With PBEsol against the same mixture, we obtain for delta-dinickel silicide (compare: mixture) a PBEsol energy relative to the mixture of competing phases of -46 meV atom⁻¹.
Calculations on Ra5Sc4O11 (Cc, #9) (compare: mixture) with PBEsol against the same mixture yield a PBEsol energy relative to the mixture of competing phases of 38 meV atom⁻¹.